monoclinic HfO2, Ca(Hf)-N(O) complex; r2SCAN; metastable trap level Et − Ev (−1/0): 1.76 eV; metastable trap level Et − Ev (−2/−1): 1.43 eV